Q: What does PBEsol ΔSCF on r2SCAN+rVV10 geometries give for a surface Ni atom (bonded to 9 Ni, and to N of the adsorbate; 0.1 Å above the adsorbate-free surface's top heavy atom; one of 2 alike) beside the adsorbed product of the step N2H4 → NHNH2* + H* (N2H4 dissociates at a bond to H) on clean Ni(111) (coverage 1.20 × 10¹⁴ cm⁻²) (remark: its calibration, in a metal, may not carry over; the product may have lower forms; about the mean of a spin-split line)?
A: The Ni 2p3/2 binding energy (referenced to the Fermi level, calibrated to one measured line) is 852.07 eV.